Simulation summary

HCl on fluorinated TiO₂(101) (anatase) carrying 5.2 terminal F and 5.2 bridging F per square nanometre, 0.86 intact molecules per nm² by RPA+rSE@PBEsol//r2SCAN+rVV10 (remark: not checked against measurements) => adsorption energy (negative if bound) -0.22 eV
atomic Cl adsorbed on bare Ti(0001), coverage 0.84 per nm² by vdW-DF2 (remark: the same calculation in r2SCAN+rVV10 missed its lab check) => adsorption energy (negative if bound) -4.77 eV, adsorption energy relative to ½ Cl₂ -3.64 eV
Hf(MeCp)2Me(OMe) adsorbed on Ru(0001), with a full layer of H in fcc hollows, 0.63 intact molecules per nm² by rev-vdW-DF2 (remark: not checked against measurements) => adsorption energy (negative if bound) -0.71 eV
trisilylamine adsorbed on bare amorphous InGaZnO4, 0.86 intact molecules per nm² by RPBE-D3//r2SCAN+rVV10 (remark: not checked against measurements; one small patch, and a learned potential made the glass; at best metastable, as a reacted form is lower in r2SCAN+rVV10) => adsorption energy (negative if bound) -1.47 eV
CF₂ adsorbed on silicon (100)-(2×1) terminated with one Cl per dimer atom, 0.85 intact molecules per nm² by RPA@PBEsol//r2SCAN+rVV10 (remark: not checked against measurements; at best metastable, as a reacted form is lower in r2SCAN+rVV10) => adsorption energy (negative if bound) -0.08 eV
atomic F adsorbed on Si0.5Ge0.5(100)-(2×1), with one H on each dimer atom, surface coverage 0.82 /nm² by HSE06-D3//r2SCAN+rVV10 (remark: not checked against measurements; one random arrangement of the alloy; a bond of the surface opens) => adsorption energy (negative if bound) -3.73 eV, adsorption energy relative to ½ F₂ -2.96 eV
BuNH2 adsorbed on α-cristobalite SiO2(101) with 4.9 single silanols per nm², 0.61 intact molecules per nm² by r2SCAN+rVV10 (remark: this method missed its lab check) => adsorption energy (negative if bound) -1.05 eV
Al(C₂H₅)Br₂ adsorbed on the Al/Sc-terminated Al₃Sc(111) surface by r2SCAN+rVV10//rev-vdW-DF2 (remark: the same calculation in rev-vdW-DF2 missed its lab check; some starts fell apart, so it may be short-lived) => adsorption energy E_ads (negative = bound) -2.11 eV, E_f (vs. Al(s), HBr(g), CH₄(g), H₂(g)) -2.78 eV
MoOBr₂ on Mo(110) with 8.9 preadsorbed C atoms per nm², surface cell area 1.12 nm² by r2SCAN+rVV10//rev-vdW-DF2 (remark: the same calculation in rev-vdW-DF2 missed its lab check on clean surfaces; the surface itself rearranges; the layer rearranges into a higher form than its reference, and a lower one may exist; an adsorbed state may be short-lived; the layer has a lower arrangement that the search missed; may include a further rebuilding of the surface) => adsorption energy E_ads (negative = bound) -6.09 eV
SiBrI₃ adspecies on the Si termination of NbSi₂(10-12) by rev-vdW-DF2 (remark: this method missed its lab check) => adsorption energy E_ads (negative = bound) -0.89 eV, E_form using HBr, SiH₄, HI and H₂ gases as references -3.63 eV
Al(CH₃)₃_ad on the NiAl(110) facet terminated by both Al and Ni and already bearing Cl adatoms at an areal density of 7.5 nm⁻², surface cell area 0.94 nm² by RPBE//rev-vdW-DF2 (remark: the same calculation in rev-vdW-DF2 missed its lab check on clean surfaces) => adsorption energy E_ads (negative = bound) 0.31 eV
acetone adsorbed on amorphous Si2N2O with 1.7 NH2, 3.4 OH and 3.4 NH per nm², coverage 0.85 per nm², intact by HSE06-D3//r2SCAN+rVV10 (remark: not checked against measurements; one small patch, and a learned potential made the glass; the surface is metastable, as it has a lower form) => adsorption energy (negative if bound) -1.08 eV